First-principles data

HSE06//r²SCAN+rVV10 gives the removal of one surface atom as AlF3(g) on originally adsorbate-free amorphous Al2O3 following oxygen-to-fluorine exchange (2.7 O removed per nm², 2 F added per O removed) (1.11 nm² surface cell) (remark: not checked against measurements; a rebuilt layer, which a real surface needn't reach; an upper bound; one patch of a glass that a learned potential made; the slab may be too thin) a lowest removal energy found among the sites, with any ligands supplied by the surface of 4.45 eV.
rev-vdW-DF2//r²SCAN+rVV10 gives the removal of one surface atom as PtCl2(g) on initially clean Pt(110) after adsorption of 18.4 Cl atoms per nm² (0.87 nm² surface cell) (remark: not checked against measurements; a rebuilt layer, which a real surface needn't reach; an upper bound) a lowest removal energy found among the sites, with any ligands supplied by the surface of 3.19 eV.
RPBE//r²SCAN+rVV10 predicts that the removal of one surface atom as SiF(g) on partially F-substituted Si(111):H (one H per top Si atom, 7.8 H nm⁻² exchanged for F) (1.15 nm² surface cell) (remark: not checked against measurements; an upper bound) has a lowest removal energy found among the sites, with any ligands supplied by the surface of 4.97 eV.
rev-vdW-DF2//r²SCAN+rVV10 predicts that the removal of one surface atom as AsCl3(g) on initially clean GaAs(110) after adsorption of 5.9 Cl atoms per nm² (1.35 nm² surface cell) (remark: not checked against measurements; a rebuilt layer, which a real surface needn't reach; an upper bound) has a lowest removal energy found among the sites, with any ligands supplied by the surface of 4.47 eV.
r²SCAN+rVV10 predicts that the removal of one surface atom as CuH(g) on initially bare Cu(100), after adsorbing 11.8 H per nm² (1.01 nm² cell) (remark: not checked against measurements; an upper bound) has a lowest removal energy found among the sites, with any ligands supplied by the surface of 3.93 eV.
HSE06//r²SCAN+rVV10 predicts that the removal of one surface atom as HfF4(g) on rearranged bare monoclinic HfO2(001) after adsorption of 5.7 HF/nm² (1.05 nm² surface cell) (remark: not checked against measurements; a rebuilt layer, which a real surface needn't reach; an upper bound) has a lowest removal energy found among the sites, with any ligands supplied by the surface of 4.47 eV.
r²SCAN+rVV10 predicts that the removal of one surface atom as TaCl(g) on initially clean cubic TaN(100) after adsorption of 10.4 Cl atoms per nm² (0.77 nm² surface cell) (remark: not checked against measurements; a rebuilt layer, which a real surface needn't reach; an upper bound; r2SCAN+rVV10's magnetism here may be an artefact; the slab may be too thin; the starting surface has a lower form) has a lowest removal energy found among the sites, with any ligands supplied by the surface of 7.45 eV.
r²SCAN+rVV10 predicts that the removal of one surface atom as W(g) on initially clean W(110) after adsorption of 4.7 F atoms per nm² (0.85 nm² surface cell) (remark: not checked against measurements; an upper bound) has a lowest removal energy found among the sites, with any ligands supplied by the surface of 8.74 eV.
r²SCAN+rVV10 predicts that the removal of one surface atom as ZnF2(g) on wurtzite ZnO(0001) hydroxylated with 5.6 bridging OH per nm², after adsorption of 3.7 HF per nm² (1.08 nm² surface cell) (remark: not checked against measurements; a rebuilt layer, which a real surface needn't reach; an upper bound; the polar slab has an unscreened field) has a lowest removal energy found among the sites, with any ligands supplied by the surface of 4.67 eV.
RPBE//r²SCAN+rVV10 gives the removal of one surface atom as AlCl(g) on initially bare Al(110), after adsorbing 2.2 Cl per nm² (0.90 nm² cell) (remark: not checked against measurements; an upper bound) a lowest removal energy found among the sites, with any ligands supplied by the surface of 1.71 eV.
RPBE//r²SCAN+rVV10 predicts that the removal of one surface atom as MgCl2(g) on MgO(100) slab with 11.4 HCl per nm² adsorbed on its originally bare surface (1.41 nm² surface cell) (remark: not checked against measurements; a rebuilt layer, which a real surface needn't reach; an upper bound) has a lowest removal energy found among the sites, with any ligands supplied by the surface of 1.88 eV.
RPBE//r²SCAN+rVV10 gives the removal of one surface atom as TiCl(g) on rearranged form of bare C54-TiSi2(001), after adsorbing 7.7 Cl per nm² (1.57 nm² surface cell) (remark: not checked against measurements; a rebuilt layer, which a real surface needn't reach; an upper bound) a lowest removal energy found among the sites, with any ligands supplied by the surface of 5.01 eV.
rev-vdW-DF2//r²SCAN+rVV10 predicts that the removal of one surface atom as TiF(g) on initially clean TiN(100) after adsorption of 2.8 F atoms per nm² (0.71 nm² surface cell) (remark: not checked against measurements; an upper bound) has a lowest removal energy found among the sites, with any ligands supplied by the surface of 7.94 eV.
RPBE//r²SCAN+rVV10 predicts that the removal of one surface atom as MoF6(g) on initially clean Mo(110) after adsorption of 28.6 F atoms per nm² (0.84 nm² surface cell) (remark: not checked against measurements; a rebuilt layer, which a real surface needn't reach; an upper bound) has a lowest removal energy found among the sites, with any ligands supplied by the surface of 0.17 eV.
HSE06//r²SCAN+rVV10 predicts that the removal of one surface atom as InF3(g) on bixbyite-type In2O3(111) with 3.4 HF per nm² adsorbed on the clean surface (1.78 nm² surface cell) (remark: not checked against measurements; a rebuilt layer, which a real surface needn't reach; an upper bound) has a lowest removal energy found among the sites, with any ligands supplied by the surface of 4.49 eV.
rev-vdW-DF2//r²SCAN+rVV10 gives the removal of one surface atom as Ru(g) on initially clean Ru(10-10) after adsorption of 1.1 O atoms per nm² (0.92 nm² surface cell) (remark: not checked against measurements; an upper bound; its electronic state is in doubt; r2SCAN+rVV10's magnetism here may be an artefact) a lowest removal energy found among the sites, with any ligands supplied by the surface of 8.30 eV.
r²SCAN+rVV10 predicts that the removal of one surface atom as NH3(g) on AlN(10-10), with one F on each top Al and one H on each top N, after adsorbing 2.2 HF per nm² (0.93 nm² surface cell) (remark: not checked against measurements; a rebuilt layer, which a real surface needn't reach; an upper bound) has a lowest removal energy found among the sites, with any ligands supplied by the surface of 1.15 eV.
r²SCAN+rVV10 predicts that the removal of one surface atom as H2O(g) on (0001)-oriented α-quartz SiO2 taken from a bare surface of siloxane bridges to a loading of 3.5 adsorbed HCl per nm² (1.44 nm² surface cell) (remark: not checked against measurements; a rebuilt layer, which a real surface needn't reach; an upper bound) has a lowest removal energy found among the sites, with any ligands supplied by the surface of 1.46 eV.
rev-vdW-DF2//r²SCAN+rVV10 predicts that the removal of one surface atom as Ni(g) on initially clean Ni(100) after adsorption of 25.0 H atoms per nm² (0.96 nm² surface cell) (remark: not checked against measurements; a rebuilt layer, which a real surface needn't reach; an upper bound; its electronic state is in doubt) has a lowest removal energy found among the sites, with any ligands supplied by the surface of 5.37 eV.
RPBE//r²SCAN+rVV10 gives the removal of one surface atom as PCl3(g) on InP(110) slab with 6.1 HCl per nm² adsorbed on its originally bare surface (1.47 nm² surface cell) (remark: not checked against measurements; a rebuilt layer, which a real surface needn't reach; an upper bound) a lowest removal energy found among the sites, with any ligands supplied by the surface of 2.38 eV.
r²SCAN+rVV10 predicts that the removal of one surface atom as Ru(g) on initially clean RuAl(110) after adsorption of 8.0 H atoms per nm² (1.00 nm² surface cell) (remark: not checked against measurements; an upper bound; r2SCAN+rVV10's magnetism here may be an artefact) has a lowest removal energy found among the sites, with any ligands supplied by the surface of 7.46 eV.
RPBE//r²SCAN+rVV10 predicts that the removal of one surface atom as TiCl4(g) on TiO2(101) (anatase, initially bare) after HCl adsorption to a surface coverage of 7.8 per square nanometer (1.16 nm² surface cell) (remark: not checked against measurements; an upper bound) has a lowest removal energy found among the sites, with any ligands supplied by the surface of -0.44 eV.
r²SCAN+rVV10 gives the removal of one surface atom as H2O(g) on reconstructed hydroxylated hexagonal La2O3(0001) with OH groups after adsorption of 0.8 HCl/nm² (1.20 nm² surface cell) (remark: not checked against measurements; an upper bound) a lowest removal energy found among the sites, with any ligands supplied by the surface of 1.53 eV.
HSE06//r²SCAN+rVV10 gives the removal of one surface atom as InF3(g) on originally adsorbate-free amorphous InGaZnO4 following oxygen-to-fluorine exchange (3.4 O removed per nm², 2 F added per O removed) (1.16 nm² surface cell) (remark: not checked against measurements; a rebuilt layer, which a real surface needn't reach; an upper bound; one patch of a glass that a learned potential made) a lowest removal energy found among the sites, with any ligands supplied by the surface of 6.14 eV.